First-principles data

AlIn5Sb6 [P3m1], substitutional As on the Sb site (site 4 of 6), 1/18 substitution / r2SCAN meta-GGA / substitution energy -0.1 eV
CuSrSF [P4/nmm], substitutional As on the S site, 1/8 substitution / HLE16 (remark: doubtful) / net magnetic moment of the simulation cell (spin only) 0.348 μ_B / largest local spin magnetic moment μ_spin 0.082 μ_B
GaS2 [P-1] / vdW-DF-cx / electron effective mass m* 0.43 mₑ
ordered Sc2Te0.5Se2.5 [C2] / SCAN (remark: doubtful: it includes the strain energy of another functional's geometry) / enthalpy of formation -1.8 eV atom⁻¹